DFT results

According to HISS, oxygen-vacancy–selenium complex near the interface of an amorphous Al$_2$O$_3$ film on amorphous InGaZnO$_4$ (at a depth of 0.2 Å in amorphous InGaZnO$_4$ from interface 1) (remark: one site in one model; includes a wider rearrangement of the stack; not checked against measurements) has a binding energy (positive if bound) relative to a free Se atom (charge +1 before and after) of 1.85 eV.